{"formula": "AlN", "case": "palladium atom occupying an aluminum lattice site, charge -2, spin 1/2, about Cs symmetry, nucleus: N with 3 Al at 1.82 Å and 1 Pd at 2.15 Å, 2.15 Å from the atom with the most spin", "xc": "r²SCAN on HSE06 geometries", "quadrupolar coupling constant CQ for nitrogen-14 [MHz]": 1.63, "N↑ − N↓ in the atom's Voronoi cell [electrons]": 0.126}
{"formula": "MgO", "case": "nitrogen–vacancy defect pair (N_O–V_Mg), charge -1, spin 1, about C2v symmetry, nucleus: N with 5 Mg at 2.19 to 2.24 Å, part of the defect and with the most spin", "xc": "r²SCAN on HSE06 geometries", "quadrupolar coupling constant CQ for nitrogen-14 [MHz]": -7.03, "N↑ − N↓ in the atom's Voronoi cell [electrons]": 1.569}
{"formula": "h-BN", "sg": "P63/mmc", "case": "Si on B's site next to a vacancy of B, at the measured lattice, charge -3, spin 1/2, about C1 symmetry, nucleus: N with 2 B at 1.44 to 1.57 Å and 1 Si at 1.69 Å, part of the defect, 1.69 Å from the atom with the most spin", "xc": "r²SCAN on HSE06 geometries", "quadrupolar coupling constant CQ for nitrogen-14 [MHz]": -3.26, "N↑ − N↓ in the atom's Voronoi cell [electrons]": 0.075}